First-principles data

HSE06+D3 run on Al3As3Si3SeS2 in P31m finished: density = 3.162 g/cm3, mean nearest-neighbour distance = 2.350 Å, a-axis lattice constant = 6.327 Å, c = 8.075 Å, average distance from S to its 3 nearest neighbors = 2.306 Å, average distance from Se to its 3 nearest neighbors = 2.431 Å
r²SCAN run on K5CuO2Te in P4/mmm finished: density = 2.685 g/cm3, mean nearest-neighbour distance = 2.498 Å, a-axis lattice constant = 5.379 Å, c = 8.949 Å, avg. NN distance at the K site (2 neighbors) = 2.701 Å